{"compound": "non-crystalline In-Ga oxide of metal composition In:Ga = 2:1", "system": "O atom (of a hydroxyl; neighbours Ga at 1.91 Å (which has 5 O), Ga at 2.08 Å (5 O), In at 2.52 Å (6 O); H at 0.978 Å; 0.98 Å from the defect) at interstitial H (charge +1; as a hydroxyl; nearest metals Ga at 2.4 Å, In at 2.4 Å, Ga at 2.6 Å, Ga at 2.6 Å and In at 2.8 Å), 1 eV smearing, energy calibration from the experimental ZnO peak position", "method": "r2SCAN with half a core hole", "remark": "such values missed their lab check; a learned potential made the glass; includes a lasting rearrangement of the glass", "O K-edge XANES onset energy at σ = 0.25 Mb [eV]": 534.09, "O K-edge XAS centroid (528–548 eV) [eV]": 540.19, "O K-edge XAS peak position (1st of 2 peaks) [eV]": 537.2, "hν at the 2nd of 2 O K-edge absorption maxima [eV]": 541.2}
{"compound": "amorphous In-Zn oxide (In:Zn = 2:1)", "system": "O atom (neighbours Zn at 2.03 Å (which has 4 O), In at 2.17 Å (5 O), In at 2.18 Å (5 O), In at 2.31 Å (5 O)), defect-free, quenched sample 4, 1 eV broadening, energy scale calibrated to ZnO's measured peak", "method": "LAK with a full core hole on r2SCAN geometries", "remark": "such values missed their lab check; a learned potential made the glass", "O K-edge XANES onset energy at σ = 0.25 Mb [eV]": 531.73, "O K-edge XAS centroid (528–548 eV) [eV]": 537.94, "O K-edge XAS peak position (1st of 2 peaks) [eV]": 533.9, "hν at the 2nd of 2 O K-edge absorption maxima [eV]": 536.7}
{"compound": "non-crystalline Ga-Zn oxide of metal composition Ga:Zn = 1:5", "system": "O atom (of a hydroxyl; neighbours Ga at 1.90 Å (which has 4 O), Zn at 2.19 Å (4 O), Zn at 2.41 Å (4 O); H at 0.991 Å; 0.99 Å from the defect) at interstitial H (charge +1; as a hydroxyl; nearest metals Zn at 2.4 Å, Ga at 2.5 Å, Zn at 2.6 Å, Zn at 2.6 Å and Zn at 2.8 Å), 1 eV smearing, energy calibration from the experimental ZnO peak position", "method": "r2SCAN with a full core hole", "remark": "such values missed their lab check; a learned potential made the glass; includes a lasting rearrangement of the glass", "O K-edge XANES onset energy at σ = 0.25 Mb [eV]": 533.47, "O K-edge XAS centroid (528–548 eV) [eV]": 539.32, "O K-edge XAS peak position (1st of 3 peaks) [eV]": 535.4, "hν at the 2nd of 3 O K-edge absorption maxima [eV]": 537.2, "position of the 3rd of 3 oxygen K-edge X-ray absorption peaks [eV]": 546.2}
{"compound": "amorphous InGaZnO4 (cooled at 270 K/ps)", "system": "O atom (neighbours Zn at 1.96 Å (which has 4 O), Zn at 2.02 Å (4 O), Zn at 2.06 Å (4 O), In at 2.22 Å (5 O)), defect-free, quenched sample 6, 1 eV broadening, energy scale calibrated to ZnO's measured peak", "method": "r2SCAN with half a core hole", "remark": "such values missed their lab check; a learned potential made the glass", "O K-edge XANES onset energy at σ = 0.25 Mb [eV]": 531.48, "O K-edge XAS centroid (528–548 eV) [eV]": 538.40, "O K-edge XAS peak position (1st of 3 peaks) [eV]": 534.2, "hν at the 2nd of 3 O K-edge absorption maxima [eV]": 540.1, "position of the 3rd of 3 oxygen K-edge X-ray absorption peaks [eV]": 543.9}
{"compound": "amorphous InGaZnO_x (In/Ga/Zn molar ratio 2/1/3)", "system": "O atom (of a hydroxyl; neighbours Zn at 2.01 Å (which has 4 O), Ga at 2.19 Å (5 O), In at 2.21 Å (6 O); H at 0.980 Å; 0.98 Å from the defect) at interstitial H (charge +1; as a hydroxyl; nearest metals Zn at 2.3 Å, In at 2.3 Å, Zn at 2.4 Å, Ga at 2.7 Å and Zn at 3.0 Å), 1 eV smearing, energy calibration from the experimental ZnO peak position", "method": "r2SCAN with a full core hole", "remark": "such values missed their lab check; a learned potential made the glass", "O K-edge XANES onset energy at σ = 0.25 Mb [eV]": 533.31, "O K-edge XAS centroid (528–548 eV) [eV]": 539.58, "O K-edge XAS peak position (1st of 3 peaks) [eV]": 536.2, "hν at the 2nd of 3 O K-edge absorption maxima [eV]": 540.2, "position of the 3rd of 3 oxygen K-edge X-ray absorption peaks [eV]": 545.0}
{"compound": "amorphous In-Ga-Zn oxide (In:Ga:Zn = 1:4:1)", "system": "O atom (of a hydroxyl; neighbours Ga at 2.08 Å (which has 5 O), In at 2.18 Å (5 O), In at 2.38 Å (6 O); H at 0.989 Å; 0.99 Å from the defect) at interstitial H (charge +1; as a hydroxyl; nearest metals Ga at 2.4 Å, Zn at 2.5 Å, In at 2.6 Å, In at 2.8 Å and Zn at 3.4 Å), 1 eV broadening, energy scale calibrated to ZnO's measured peak", "method": "LAK with a full core hole on r2SCAN geometries", "remark": "such values missed their lab check; a learned potential made the glass", "O K-edge XANES onset energy at σ = 0.25 Mb [eV]": 533.84, "O K-edge XAS centroid (528–548 eV) [eV]": 539.29, "O K-edge XAS peak position (1st of 2 peaks) [eV]": 536.3, "hν at the 2nd of 2 O K-edge absorption maxima [eV]": 539.6}
{"compound": "non-crystalline Ga-Zn oxide of metal composition Ga:Zn = 2:1", "system": "O atom (neighbours Ga at 1.88 Å (which has 4 O), Ga at 1.90 Å (4 O), Ga at 1.94 Å (4 O)), sample 6, generated by quenching, no defect introduced, smeared by 1 eV, energy axis anchored to the peak position measured for ZnO", "method": "r2SCAN with a full core hole", "remark": "such values missed their lab check; a learned potential made the glass", "O K-edge XANES onset energy at σ = 0.25 Mb [eV]": 533.24, "O K-edge XAS centroid (528–548 eV) [eV]": 538.44, "O K-edge XAS peak position (1st of 2 peaks) [eV]": 535.2, "hν at the 2nd of 2 O K-edge absorption maxima [eV]": 537.5}
{"compound": "amorphous InGaZnO_x (In/Ga/Zn molar ratio 2/3/1)", "system": "O atom (neighbours Ga at 1.82 Å (which has 4 O), In at 2.04 Å (6 O), In at 2.13 Å (5 O)), sample 4, generated by quenching, no defect introduced, smeared by 1 eV, energy axis anchored to the peak position measured for ZnO", "method": "LAK with a full core hole on r2SCAN geometries", "remark": "such values missed their lab check; a learned potential made the glass", "O K-edge XANES onset energy at σ = 0.25 Mb [eV]": 531.91, "O K-edge XAS centroid (528–548 eV) [eV]": 538.62, "O K-edge XAS peak position (1st of 2 peaks) [eV]": 537.0, "hν at the 2nd of 2 O K-edge absorption maxima [eV]": 543.1}